Calculated properties

* amorphous In-Ga-Zn-O (In:Ga:Zn = 5:1:3), O atom (bonded to 2 In and 2 Zn at 1.98 to 2.17 Å) (the lower in coupling of 2 such), defect-free quenched configuration #1: HSE06 on r²SCAN geometries (remark: such values missed their lab check; a learned potential made the glass) NQCC C_Q for ¹⁷O -2.76 MHz
* the reaction CH3O* → CH3* + O* on N/Ti-terminated TiN(100): harmonic transition-state theory on optB88-vdW//rev-vdW-DF2 (remark: the same calculation in rev-vdW-DF2 missed its lab check on barriers; a structure isn't fully relaxed) log10 of the rate constant of the forward reaction in s⁻¹ at 200 °C -7.0, log10 of the rate constant of the forward reaction in s⁻¹ at 300 °C -3.5, log10 of the rate constant of the forward reaction in s⁻¹ at 400 °C -1.0, log10 of the backward rate constant in site⁻¹ s⁻¹ at 300 °C and unit coverages -5.4
* amorphous In-Ga-Zn oxide (In:Ga:Zn = 2:1:3), H atom (neighbours Zn at 1.77 Å (which has 4 O), In at 1.95 Å (5 O), In at 2.29 Å (5 O); nearest O at 2.77 and 2.81 Å) at an O vacancy holding one H (charge +1; as H on metal; the missing O was bonded to 2 In and 1 Zn; nearest metals Zn at 1.8 Å, In at 2.0 Å, In at 2.3 Å, In at 3.3 Å and Zn at 3.5 Å): r²SCAN (remark: such values missed their lab check, which had only other elements; a learned potential made the glass) ²H quadrupole coupling C_Q (eQV_zz/h) -0.036 MHz, η (EFG) 0.73
* ZrO₂:Y,Ga (P21/c monoclinic), Y on 3.12% and Ga on 3.12% of cation sites, compensating vacancies on 1.56% of O sites, relaxed lattice parameters and positions (zero stress), one Zr₃₀YGaO₆₃ SQS, no configurational averaging: r²SCAN+rVV10 average transverse effective charge Z*_T of Y 3.95 e, average transverse effective charge Z*_T of Zr 5.26 e, average transverse effective charge Z*_T of Ga 3.57 e, average transverse effective charge Z*_T of O -2.62 e
* gas-phase dissociative ionization e⁻ + Ru(chd)(CO)2 → Ru(CO)2 + chd⁺ + 2 e⁻, chd: 1,3-cyclohexadiene: r²SCAN-D4//ωB97X-D3(BJ) (remark: not checked against measurements) E_th (thermochemical, 0 K) 10.54 eV
* transition state for the gas-phase protolysis reaction Ga(CH₃)₃ + HCl → Ga(CH₃)₂Cl + CH₄, reaction path with spin multiplicity 1: ωB97X-D3(BJ) bond-forming H···C distance 1.57 Å, Mayer bond order of the forming H-C bond 0.26
* amorphous Si₃N₄ with surface densities of 4.3 NH₂ and 4.3 NH per nm², reaction Ru(PhEt)(Et-chd) → Ru(PhEt)* + Et-chd (Ru(PhEt)(Et-chd) = (1-ethyl-1,4-cyclohexadiene)(ethylbenzene)ruthenium), 1.16 nm² periodic slab, gas held at 10 Pa: transition-state theory on r²SCAN+rVV10 (remark: this method missed its lab check on sticking probabilities; a lower path may exist; an approximate top, which may be no true saddle; crowded by its periodic images; its edge-sharing tetrahedra may be unusually reactive; one patch of a glass that a learned potential made; the slab has a lower form) Arrhenius activation energy E_a with the adsorbed state as initial state, T = 250 °C 2.09 eV, log10(A / s⁻¹) for the reaction from the adsorbed state at 250 °C 15.1, common logarithm of the forward reaction rate coefficient (per second, from the adsorbed state) at 250 °C -5.1
* gas-phase electron-impact dissociative ionization e + HfF₃(NH₃) → HfF₂(NH₃)⁺ + F + 2e: PBE0-D3(BJ)//ωB97X-D3(BJ) (remark: not checked against measurements) E_th (thermochemical, 0 K) 12.52 eV
* 4H-SiC (P63mc), O on C's site next to P on C's site, in its lowest form at each charge: HSE (remark: not checked against measurements) ΔE_f (q = +1, E_F = E_VBM) at a hydrostatic volume change ΔV/V_0 = -1.5% 285 meV, ΔE_f (q = +1, E_F = E_VBM) at a hydrostatic volume change ΔV/V_0 = +1.5% -280 meV, ΔE_form (-2% biaxial strain, (001) plane, q = +1, E_F at VBM) 652 meV, ΔE_form (+2% biaxial strain, (001) plane, q = +1, E_F at VBM) -529 meV, ΔE_form (-1% strain, uniaxial stress ∥ [100], q = +1, E_F at VBM, most stable orientation) 35 meV, ΔE_form (+1% strain, uniaxial stress ∥ [100], q = +1, E_F at VBM, most stable orientation) -175 meV
* gas-phase dissociation In(NHMe)3⁺ → In(NHMe)2 + NHMe⁺ (rearranged): ωB97M-V//ωB97X-D3(BJ) (remark: not checked against measurements) ΔE of dissociation at 0 K 1.10 eV
* HCl-mediated Ga–P bond scission in the GaP model cluster GaCl₂(H₂O)-PH₂ in water, explicit solvation by 3 extra waters, 1 molar etchant in preassociated form, bond from metal to entering group formed first: ωB97M-V/SMD//B3LYP-D4 (remark: this method missed its lab check; includes the metal's uptake of water; the metal may hold too few waters) electronic energy of the product complex relative to the isolated reactants -81.5 kJ mol⁻¹
* thermal ALD Ru (substrate: Ru(0001), precursor: Ru(EtCp)2, first reactant: O₂, second reactant: NH₃), doses: 10 Pa for 2 s then 100 Pa for 10 s then 100 Pa for 10 s, with 5 s purges: a mean-field microkinetic model on r²SCAN+rVV10//rev-vdW-DF2 (worse than guessing on published processes) (remark: this model missed its lab check; the model has no sink for the precursor's carbon, so any that stays limits growth; no sign that the precursor is stable) upper temperature limit of the ALD window (scanned from 50 to 400 °C) 400 °C
* gas-phase dissociation As(iPr)Cl2⁻ → As(iPr)Cl⁻ + Cl: ωB97M-V//ωB97X-D3(BJ) (remark: not checked against measurements) ΔE of dissociation at 0 K 3.41 eV
* amorphous In-Ga-Zn-O (In:Ga:Zn = 4:2:3), O atom (bonded to 3 In and 1 Zn; 3.67 Å from the defect) at interstitial H (charge +1; as a hydroxyl; nearest metals Ga at 2.4 Å, In at 2.7 Å, Ga at 2.8 Å, In at 2.8 Å and In at 2.8 Å): LAK on r²SCAN geometries (remark: such values missed their lab check; a learned potential made the glass) NQCC C_Q for ¹⁷O -2.10 MHz
* RhH(PF₃)₂ + H → Rh(PF₃)₂ + H₂ reaction with all species adsorbed on Rh(111): harmonic transition-state theory on RPBE//rev-vdW-DF2 (remark: the barrier may be far too high, as the path may not begin at the reactant's lowest pose; no saddle was found on the path) log10 of the backward rate constant in site⁻¹ s⁻¹ at 300 °C and unit coverages 13.1
* gas-phase dissociative electron attachment e⁻ + TiMe2 → TiMe⁻ + CH3: PBE0-D3(BJ)//ωB97X-D3(BJ) (remark: not checked against measurements) E_th (thermochemical, 0 K) 2.01 eV
* W native oxide, modeled as a-WO₃ with 4.1 OH/nm², reaction O-H* + Ru(tmm)(CO)3 → O-Ru(CO)3(tmm·H)* (Ru(tmm)(CO)3 = tricarbonyl(trimethylenemethane)ruthenium) at a full inhibitor layer of butylphosphonic acid (bound by BuPO3H2 + OH* → PC4H10O3* + H2O; 1.4 per nm²), 1.46 nm² periodic slab, gas held at 10 Pa: transition-state theory on optB88-vdW//r²SCAN+rVV10 (remark: not checked against measurements; one patch of a glass that a learned potential made; the product can fall back, so it assumes a further step that takes 1 s; with estimated vibrations) log10 of the net rate per site in s⁻¹ at 150 °C, ignoring competing reactions -1.7, log10 of the net rate per site in s⁻¹ at 250 °C, ignoring competing reactions -4.0, log10 of the net rate per site in s⁻¹ at 350 °C, ignoring competing reactions -5.6
* beta-Ga2O3 (C2/m), Mn on Ga's site, on the 4i site with 6 O neighbours at a mean 2.00 Å: HSE (remark: this method missed its lab check on levels) emission FWHM at 300 K for hole capture in charge state 0 0.70 eV
* gaseous B(iPr)Cl2⁺, doublet, cation of: dichloro(isopropyl)borane: ωB97X-D3(BJ) zero-point vibrational energy (ZPVE) 2.671 eV
* monoclinic ZrO₂ (#14), Fe at the Zr position (FeZr), charge 0, spin 2, about C1 symmetry, nucleus: O with 1 Fe at 1.82 Å and 2 Zr at 2.15 to 2.20 Å, 1.82 Å from the atom with the most spin: r²SCAN on HSE06 geometries (remark: the ground state is unsure) ¹⁷O quadrupolar coupling constant C_Q -5.00 MHz, integrated spin magnetization in the atom's Voronoi volume 0.111 electrons
* the Σ49 (853)[-111] symmetric tilt grain boundary in diamond-cubic Si: GGA-PBEsol (remark: not checked against measurements; a lower structure may exist; may not be converged; the cut leaves faces that lie above the crystal's plain ones; may depend on the cell's size) work of separation (W_sep) 2.40 J/m²
* CH₃O* → HCHO* + H* on Co/Si-terminated CoSi(100): optB88-vdW//rev-vdW-DF2 (remark: the same calculation in rev-vdW-DF2 missed its lab check) activation energy from the adsorbed reactant 0.81 eV
* homogeneous gas-phase ligand metathesis Al(CH₃)₂Cl + SiH₃N(CH₃)₂ → Al(N(CH₃)₂)(CH₃)Cl + SiH₃CH₃: transition-state theory with Eckart tunneling on ωB97M-V//ωB97X-D3(BJ) (remark: not checked against measurements; overstated, as the saddle lies below the reactants) base-10 logarithm of the limiting high-pressure rate constant k_∞ in cm³ molecule⁻¹ s⁻¹ at 100 °C -18.2, base-10 logarithm of the limiting high-pressure rate constant k_∞ in cm³ molecule⁻¹ s⁻¹ at 200 °C -17.8, base-10 logarithm of the limiting high-pressure rate constant k_∞ in cm³ molecule⁻¹ s⁻¹ at 300 °C -17.6, base-10 logarithm of the limiting high-pressure rate constant k_∞ in cm³ molecule⁻¹ s⁻¹ at 400 °C -17.4
* vitreous HfSiO₄, one Ar atom: PBE0-D3(BJ) on r²SCAN+rVV10 geometries (remark: not checked against measurements; a learned potential made the glass; in some cells the top is approximate, as no saddle converged) permeation energy barrier ΔE_perm (top of the easiest pathway through the glass, with the free gas as zero), median value for 5 cells 2.11 eV, migration barrier from the lowest-energy site to the highest saddle point on the most favorable path through the glass, median across 5 simulation cells 2.02 eV